Task: estimate the PBEsol+U result for the Mn_Ge defect in thortveitite-type Sc2Ge2O7 (1 in every 6 substituted).
Answer: net spin moment of the cell 3 μB and largest spin moment on one atom 2.857 μB

Q: What does r2SCAN+D3(BJ) give for Sb substituting for Te (site 2 of 2) in BiTe2Br4 (P-1) (1 in 8)?
A: The net spin moment of the cell is 1 μB and the largest spin moment on one atom is 0.305 μB.

Task: estimate the DFT-PBEsol result for the P_Se defect (site 5 of 6) in Cd2Zn2Se3Te (Pm) (1 in every 12 substituted) (remark: doubtful: the moment doesn't fit the electron count, so bands are partly filled on this k-mesh).
Answer: net spin moment of the cell 0.549 μB and largest spin moment on one atom 0.128 μB

Q: What does AM05 give for the V_Sb^{0} defect in ScSbO4 (C2/c) (24 atoms per supercell)?
A: The net spin moment of the cell is 5 μB and the largest spin moment on one atom is 1.132 μB.

Q: What does DFT-HSE06 give for the H_i^{0} defect in MgZn2SeTe2 (P3m1) (24 atoms per supercell) (remark: doubtful)?
A: The net spin moment of the cell is 0.000 μB and the largest spin moment on one atom is 0.000 μB.

Task: estimate the DFT (LDA) result for the P_Ga^{0} defect (site 2 of 4) in Ga4Al4P5As3 (Pmm2) (32 atoms per supercell) (remark: doubtful).
Answer: net spin moment of the cell 0.012 μB

Q: What does DFT-PBEsol give for Fe substituting for In (site 1 of 8) in In4P3As (Pm) (1 in 16) (remark: doubtful: the moment doesn't fit the electron count, so bands are partly filled on this k-mesh)?
A: The net spin moment of the cell is 3.209 μB and the largest spin moment on one atom is 2.533 μB.

Task: estimate the DFT-r2SCAN result for the Ge_Sb defect in SrMn2Sb2 (P-3m1) (1 in every 12 substituted) (remark: doubtful).
Answer: net spin moment of the cell 0.111 μB and largest spin moment on one atom 4.365 μB

Task: estimate the mBEEF result for the Bi_Cd defect in CsGdCdSe3 (Cmcm) (1 in every 6 substituted).
Answer: net spin moment of the cell 41 μB and largest spin moment on one atom 6.818 μB

Q: What does WC give for the Mg_Al^{0} defect in MgLuAlO4 (R3m) (28 atoms per supercell)?
A: The net spin moment of the cell is 0.997 μB and the largest spin moment on one atom is 0.083 μB.

Q: What does DFT-PBEsol give for the Mo_Mg defect in ilmenite-type MgGeO3 (1 in every 8 substituted) (remark: doubtful: the moment doesn't fit the electron count, so bands are partly filled on this k-mesh)?
A: The net spin moment of the cell is 2.382 μB and the largest spin moment on one atom is 1.478 μB.

Q: What does DFT-PBEsol give for the Sc_Nb^{0} defect in ScNbCo2Sb2 (Pmn21) (24 atoms per supercell) (remark: doubtful: the moment doesn't fit the electron count, so bands are partly filled on this k-mesh)?
A: The net spin moment of the cell is 0.540 μB and the largest spin moment on one atom is 0.084 μB.

Task: estimate the DFT (LDA) result for Nb substituting for Mo in CeMo6S8 (R-3) (1 in 12) (remark: doubtful).
Answer: net spin moment of the cell 0.402 μB and largest spin moment on one atom 0.161 μB

Task: estimate the DFT-PBEsol result for the Ta_Zr defect (site 4 of 4) in Sr4Zr4O11 (P1) (1 in every 8 substituted) (remark: doubtful).
Answer: net spin moment of the cell 0.175 μB and largest spin moment on one atom 0.031 μB

Q: What does r2SCAN50 give for the Fe_Sn defect in chalcopyrite ZnSnAs2 (1 in every 10 substituted) (remark: doubtful: a hybrid seldom loses a moment, so this one has probably kept a false state from its start)?
A: The net spin moment of the cell is 0.000 μB and the largest spin moment on one atom is 3.488 μB.

Q: What does DFT-r2SCAN give for the In_Pb defect in Tl2Pb2Se3 (P-1) (1 in every 8 substituted) (remark: doubtful)?
A: The net spin moment of the cell is 0.999 μB.

Task: estimate the HSEsol result for the Bi_Te defect (next to 3 Mn and 1 Pd) in MnPdTe2 (R3m) (1 in every 14 substituted).
Answer: net spin moment of the cell 25.18 μB and largest spin moment on one atom 4.335 μB

Task: estimate the TASK result for a vanadium substitutional on Sn in Sr2SnO4 (Cmce) (1 in every 4 substituted).
Answer: net spin moment of the cell 1 μB and largest spin moment on one atom 1.067 μB

Q: What does DFT-PBEsol give for Ge substituting for Al in Na3AlF6 (P21/c) (1 in 4)?
A: The net spin moment of the cell is 1 μB and the largest spin moment on one atom is 0.279 μB.

Task: estimate the r2SCAN+rVV10 result for the Vac_F^{0} defect (next to 1 V) in Rb2VF4 (I4/mmm) (28 atoms per supercell).
Answer: net spin moment of the cell 1 μB and largest spin moment on one atom 2.492 μB

Q: What does DFT-r2SCAN give for a neutral Cs vacancy in Cs2PbCl6 (P-3) (27-atom cell)?
A: The net spin moment of the cell is 0.998 μB and the largest spin moment on one atom is 0.076 μB.

Q: What does optB86b-vdW give for the Ga_Mo defect in tetragonal BaMoO4 (doped with 25% gallium)?
A: The net spin moment of the cell is 3 μB and the largest spin moment on one atom is 0.590 μB.

Task: estimate the DFT (LDA) result for the Ge_Sb defect (site 2 of 2) in RbKSb2S4 (C2) (1 in every 8 substituted).
Answer: net spin moment of the cell 1 μB and largest spin moment on one atom 0.300 μB

Q: What does DFT (LDA) give for Fe substituting for Zn (next to 4 Se) in HgZn2Se2Te (P3m1) (1 in 8) (remark: doubtful: the moment doesn't fit the electron count, so bands are partly filled on this k-mesh)?
A: The net spin moment of the cell is 4.111 μB and the largest spin moment on one atom is 3.507 μB.